Calculated properties

1. carbon (Fd-3m), substitutional Ge complexed with substitutional S, charge -1, spin 1/2, about Cs symmetry, nucleus: S with 3 C at 1.71 to 1.97 Å and 1 Ge at 1.98 Å, part of the defect, 1.97 Å from the atom with the most spin: hybrid DFT (HSE06) (remark: the isotropic part lacks core polarization) isotropic hyperfine parameter a for ³³S 121 MHz, anisotropic ³³S hyperfine parameter b (A∥ = a + 2b) 27.2 MHz
2. wurtzite GaN (P63mc), Cd on Ga's site next to S on N's site, charge +1, spin 1/2, about C1 symmetry, nucleus: S with 3 Ga at 2.22 to 2.24 Å and 1 Cd at 2.40 Å, part of the defect, 3.48 Å from the atom with the most spin: PBEsol on HSE06 geometries (remark: the isotropic part lacks core polarization) isotropic hyperfine parameter a for ³³S -0.28 MHz, anisotropic ³³S hyperfine parameter b (A∥ = a + 2b) 2.05 MHz